crystal; space group; functional; remark; result
Fe2TiSb; Fm-3m; r²SCAN; -; "400–700 nm absorption cross section per volume of a sphere in water in the small-particle limit 9.5 μm²/μm³; 700–1350 nm absorption cross section per volume of a sphere in water in the small-particle limit 4.5 μm²/μm³"
Ag2AlCuY4; #166; r²SCAN; -; "average Bader volume of Y 17.2 Å^3; average Bader volume of Cu 27.4 Å^3; average Bader volume of Ag 29.6 Å^3; average Bader volume of Al 29.6 Å^3"
Fe4S5; #85; r²SCAN+rVV10; -; "rate of change of the band gap with pressure -71.8 meV/GPa; calculated volumetric deformation potential of the energy gap 1.62 eV; calculated change in the smallest direct energy gap per unit volumetric strain 1.62 eV; volume dependence of the magnetic moment, ∂ln m/∂ln V 0.25; bulk modulus of elasticity 22.5 GPa"
As2CoMnSr; #119; r²SCAN; -; "number of electrons in occupied 3d states per Mn atom 5.6; band center ε_3d − E_F of occupied Mn states -2.97 eV; number of electrons in occupied 3d states per Co atom 7.7; band center ε_3d − E_F of occupied Co states -2.49 eV; number of electrons in occupied 4s states per As atom 1.7; band center ε_4s − E_F of occupied As states -11.31 eV"
AsTe6Ti2; #12; r²SCAN+rVV10; -; "mean atoms-in-molecules (AIM) charge on Ti 1.49 e; mean atoms-in-molecules (AIM) charge on As 0.19 e; mean atoms-in-molecules (AIM) charge on Te -0.53 e"
AlBaGa3; #107; r²SCAN; -; ΔH_f -0.46 eV/atom
Ir5Mn; #8; r²SCAN; -; "average Bader volume of Mn 9.4 Å^3; average Bader volume of Ir 15.0 Å^3"
BaMnSb2; I4/mmm; r²SCAN+rVV10; -; incompressibility 42 GPa
EuAgBi; P63/mmc; HSE06; -; calculated energy band gap 0.00 eV
C9H7NS2; P21/c; HSE06; -; calculated energy band gap 3.64 eV
CsCl-type CeTe; -; r²SCAN+rVV10; -; Fermi-level density of states 0.70 per eV per atom
Ba3In8Zn3; #71; r²SCAN; -; "imaginary part of the interband dielectric function at 3 eV 12; imaginary part of the interband dielectric function at 5 eV 3.7"
Mg4Rh; #55; r²SCAN; -; "mean atoms-in-molecules (AIM) charge on Mg 1.25 e; mean atoms-in-molecules (AIM) charge on Rh -5.01 e"
Co2O4Tl; #10; r²SCAN+U shifted to the HSE06 gap; -; "real part of the refractive index for E ∥ b at 589 nm 4.03; n (λ = 589 nm, E at 23° to a) 3.28; index of refraction at 589 nm for light polarized 10° from the c-axis 3.86"
Cr2O7Zn2; #15; r²SCAN+U; -; "Drude plasma frequency 0.36 eV; r.m.s. Fermi speed 1.38 ×10⁵ m/s; product of resistivity and mean free path 562 ×10⁻¹⁶ Ω m²; minimum plasma frequency 0.24 eV; maximum plasma frequency 0.51 eV; ρ_0λ along the best axis 284 ×10⁻¹⁶ Ω m²"
BaBr6Sn; #12; r²SCAN+rVV10; -; "minimum tin–bromine bond distance d_min 2.60 Å; minimum barium–bromine bond distance d_min 3.45 Å"
Sc4IrZn2Al; R-3m; r²SCAN; -; "elastic shear modulus 50.4 GPa; Young's modulus 129 GPa; Poisson's ratio (μ) 0.28; density 6.07 g/cm3; bulk modulus of elasticity 99.5 GPa; A^U 1.4"
GdLu7O12; #24; r²SCAN; -; "mean atoms-in-molecules (AIM) charge on Gd 2.11 e; mean atoms-in-molecules (AIM) charge on Lu 2.18 e; mean atoms-in-molecules (AIM) charge on O -1.45 e"
Ba2Pd2Zn15; #166; r²SCAN; -; "imaginary part of the interband dielectric function at 3 eV 11; imaginary part of the interband dielectric function at 5 eV 4.8"
GaHf2Pd; #38; r²SCAN; -; cell volume per atom 18.4 Å³/atom
CsFeI3; #15; r²SCAN+U+rVV10; -; "largest spin magnetic moment in an atom-centered sphere 3.63 μB; energy by which the best altermagnetic configuration is favored over the best non-altermagnetic one -1.3 meV per magnetic atom"
NiSc3Zr; #12; r²SCAN; -; Fermi-level density of states 1.08 per eV per atom
Ca2InMoO6; P21/c; r²SCAN+U; -; "principal EFG component V_zz at the Ca site -2.88 ×10²¹ V/m²; η_Q(Ca) 0.67; magnitude of e²qQ/h at the Ca site 2.84 MHz; maximum calcium nuclear quadrupole resonance (NQR) frequency 0.581 MHz; principal EFG component V_zz at the In site 7.61 ×10²¹ V/m²; η_Q(In) 0.40"
Pd4ScZn5; #123; r²SCAN; elastically unstable; density 8.97 g/cm3